We ran r2SCAN-D4//ωB97X-D3(BJ) on gaseous BMe(AsH3) (name: (arsine)(methyl)boron) (remark: not checked against measurements; a ground state's spin is unsure) and found that its vertical IE is 7.41 eV and its AIE is 6.18 eV.

When gaseous Rh(C4H6) (name: (butadiene)rhodium) is calculated with ωB97M-V//ωB97X-D3(BJ) (remark: not checked against measurements), the vertical IE is 6.41 eV, the AIE is 6.22 eV and the EA_v is 0.22 eV.

When gaseous GeF2I2 (name: difluorodiiodogermane) is calculated with r2SCAN-D4//ωB97X-D3(BJ) (remark: this method's mean absolute error is over its lab check's limit), the vertical IE is 9.83 eV.

We ran CCSD(T)//ωB97X-D3(BJ) on gaseous Rh(CO)2 (name: dicarbonylrhodium) (remark: not checked against measurements) and found that its vertical IE is 8.19 eV, its EA_v is 1.57 eV, its adiabatic electron affinity (AEA) is 2.23 eV and its negative-ion vertical detachment energy is 2.55 eV.

When gaseous OsO4 (name: osmium tetroxide) is calculated with ωB97M-V//ωB97X-D3(BJ) (remark: may be wrong, to judge by measurements), the vertical IE is 12.74 eV.

We ran PBE0-D3(BJ)//ωB97X-D3(BJ) on gaseous YCl3 (name: yttrium trichloride) (remark: not checked against measurements) and found that its vertical IE is 10.98 eV, its AIE is 10.40 eV, its EA_v is 1.46 eV, its adiabatic electron affinity (AEA) is 1.54 eV and its negative-ion vertical detachment energy is 1.72 eV.

We ran CCSD(T)//ωB97X-D3(BJ) on gaseous NF (name: nitrogen monofluoride) (remark: not checked against measurements) and found that its vertical IE is 12.57 eV, its AIE is 12.20 eV, its adiabatic electron affinity (AEA) is 0.20 eV and its negative-ion vertical detachment energy is 0.52 eV.

We ran CCSD(T)//ωB97X-D3(BJ) on gaseous AlBr3(NCMe) (name: (acetonitrile)tribromoaluminium) (remark: not checked against measurements) and found that its vertical IE is 9.84 eV, its AIE is 9.26 eV, its EA_v is 0.32 eV, its adiabatic electron affinity (AEA) is 1.30 eV and its negative-ion vertical detachment energy is 2.80 eV.